Computed values

Mn at the coincidence interface of Ir(111) with N-terminated wurtzite AlN(000-1), most stable site, one solute atom per 0.77 nm², matched at 4:3 surface cells, rotated by 30°, AlN strained by 1% and 1% by r²SCAN (remark: an idealized interface, with no sites tried inside the AlN) -> smallest Mn-N spacing around the Mn solute 1.96 Å, smallest Mn-Ir spacing around the Mn solute 2.56 Å, net atomic charge of the Mn solute (Bader) 1.12 e, Hirshfeld magnetic moment on the Mn solute atom 3.76 Bohr magnetons, Voronoi volume V_V of solute Mn 16.5 Å3